Simulation summary

HISS predicts that Cr₃Rh₄ (C2/m) has an electronic density of states near the Fermi level (within about 0.4 eV) of 0.691 states/eV per atom.

DFT (r2SCAN) predicts that the point defect Sn(Ga) in GaAl₅ (P6̄m2) (1 out of 4) has an electronic density of states near the Fermi level (within about 0.4 eV) of 0.375 states/eV per atom.

BEEF-vdW predicts that Rh4CuZnGa2 (P4/mmm) has an electronic density of states near the Fermi level (within about 0.4 eV) of 0.627 states/eV per atom.

DFT (LDA) predicts that a neutral I vacancy in Cs2NbCl4I2 (I4/mmm) (36-atom cell) has an electronic density of states near the Fermi level (within about 0.4 eV) of 0.851 states/eV per atom.

optB86b-vdW predicts that the point defect Si(Bi) in GeBiTe₃ (P2₁/m) (dopant: Si, 25%) has an electronic density of states near the Fermi level (within about 0.4 eV) of 0.525 states/eV per atom.

hybrid DFT (HSE06) gives Te substituting for P in AgCu5P (P4/mmm) (1 in 4) an electronic density of states near the Fermi level (within about 0.4 eV) of 0.183 states/eV per atom.

r2SCAN+D3(BJ)-ATM gives a neutral O interstitial in Rh3Zn (I4/mmm) (32-atom cell) an electronic density of states near the Fermi level (within about 0.4 eV) of 0.825 states/eV per atom.

SOGGA predicts that LaAu₅ (P6/mmm) has an electronic density of states near the Fermi level (within about 0.4 eV) of 0.546 states/eV per atom.

hybrid DFT (HSE06) gives the neutral point defect V(Co) in CoCuAl (P2₁/m) (supercell of 24 atoms) an electronic density of states near the Fermi level (within about 0.4 eV) of 0.250 states/eV per atom, a spin polarisation near the Fermi level of -16.86 %, a net spin magnetic moment per cell of 12.17 μ_B and a largest atomic spin magnetic moment of 1.923 μ_B.

r2SCAN+SOC gives the neutral point defect V(Hf) in Ti₂Al₂Hf₂C₅ (R3̄m) (supercell of 33 atoms) (remark: doubtful: the average over energy may be far from the value at the Fermi level itself, and can even change the other way) an electronic density of states near the Fermi level (within about 0.4 eV) of 0.198 states/eV per atom.

DFT (r2SCAN) predicts that Ni₇PdCu₄Sn₄ (Pmmm) has an electronic density of states near the Fermi level (within about 0.4 eV) of 0.538 states/eV per atom and a ΔH_mix relative to Pd₂CuSn (Pmmm) and Ni₂CuSn (Pmmm) of 14.14 meV per atom.

DFT (PBEsol) predicts that the point defect As(Co) in dicobalt boride (Co₂B) (I4/mcm) (1 out of 16) has an electronic density of states near the Fermi level (within about 0.4 eV) of 0.963 states/eV per atom, a spin polarisation near the Fermi level of -39.06 %, a net spin magnetic moment per cell of 10.91 μ_B and a largest atomic spin magnetic moment of 1.168 μ_B.

hybrid DFT (HSE06) predicts that the point defect Pt(Cu) in B2 PdCu (Pm3̄m) (1 out of 16) (remark: doubtful) has an electronic density of states near the Fermi level (within about 0.4 eV) of 0.502 states/eV per atom.

WC predicts that the point defect Cd(Al) in NbCo₃Al₂ (P4/mmm) (1 out of 8) has an electronic density of states near the Fermi level (within about 0.4 eV) of 0.738 states/eV per atom.

DFT (PBEsol) gives Ba₂CaAu (R3m) an electronic density of states near the Fermi level (within about 0.4 eV) of 1.085 states/eV per atom.

DFT (PBEsol) gives the point defect Co(V) in CaV₂O₄ (I4₁/amd) (1 out of 8) (remark: doubtful: it relaxed to a cell whose proportions differ from the given one's by over 8%) an electronic density of states near the Fermi level (within about 0.4 eV) of 0.765 states/eV per atom, a spin polarisation near the Fermi level of -17.72 %, a net spin magnetic moment per cell of 1.14 μ_B and a largest atomic spin magnetic moment of 2.213 μ_B.

DFT (PBEsol) predicts that Ti₅MnIr₆ (P2/m) (remark: not the ground state) has an electronic density of states near the Fermi level (within about 0.4 eV) of 0.782 states/eV per atom, a spin polarisation near the Fermi level of -12.58 % and a largest atomic spin magnetic moment of 3.238 μ_B.

hybrid DFT (HSE06) predicts that Ta₃Si₅C₈ (Pm) has an electronic density of states near the Fermi level (within about 0.4 eV) of 0.239 states/eV per atom.

hybrid DFT (HSE06) gives a neutral N vacancy (site 4 of 5) in Hf8CN7 (P2/m) (32-atom cell) an electronic density of states near the Fermi level (within about 0.4 eV) of 0.199 states/eV per atom.

r2SCAN-L gives the neutral point defect Nᵢ in CrNi₁₄Cu (P4/mmm) (supercell of 32 atoms) an electronic density of states near the Fermi level (within about 0.4 eV) of 1.294 states/eV per atom, a spin polarisation near the Fermi level of -40.60 %, a net spin magnetic moment per cell of 17.11 μ_B and a largest atomic spin magnetic moment of 2.142 μ_B.

DFT (PBEsol) predicts that MoAl₃Cu₂ (Imm2) has an electronic density of states near the Fermi level (within about 0.4 eV) of 0.380 states/eV per atom.

r2SCAN+rVV10 predicts that Ag substituting for Ge in MnCo2Ge (Fm-3m) (1 in 8) has an electronic density of states near the Fermi level (within about 0.4 eV) of 0.492 states/eV per atom, a spin polarisation near the Fermi level of 21.62 %, a net spin magnetic moment per cell of 40.71 μ_B and a largest atomic spin magnetic moment of 3.294 μ_B.

DFT (LDA) gives Cd substituting for Al (site 3 of 3) in Sr2Au3AgAl4 (C222) (1 in 12) an electronic density of states near the Fermi level (within about 0.4 eV) of 0.482 states/eV per atom.

r2SCAN+SOC gives LaAu₄ZnAl₂ (R3̄m) an electronic density of states near the Fermi level (within about 0.4 eV) of 0.383 states/eV per atom.